When (0001) cleavage through a layer of substitutional Zr on Ru sites in Ru (space group P63/mmc) (1 Zr per 4 primitive in-plane unit cells (planar density 3.95 × 10¹⁴ cm⁻²), electrically neutral cell, fracture plane between layers initially 2.13 Å apart) is calculated with r2SCAN+rVV10 on r2SCAN geometries (remark: the same calculation in r2SCAN missed its lab check), the change in the relaxed work of separation per Zr atom (its segregation energy from the crystal to the new surface, negative if it embrittles) is -1.03 eV and the relative change in the relaxed work of separation (from the pure crystal's) is -10.0 %.

When (111) cleavage through a layer of substitutional Zr on Co sites in CoSi2 (space group Fm-3m) (C1 fluorite type, Zr density 2.05 nm⁻² (1/4 planar primitive cells), cell kept neutral, split between atomic planes 1.53 Å apart, Si as the outermost layer on each side) is calculated with r2SCAN+rVV10 on r2SCAN geometries (remark: not checked against measurements), the change in the relaxed work of separation per Zr atom (its segregation energy from the crystal to the new surface, negative if it embrittles) is -2.06 eV, the relative change in the relaxed work of separation (from the pure crystal's) is -17.6 % and the relaxed work of separation (both faces together) is 3.17 J/m².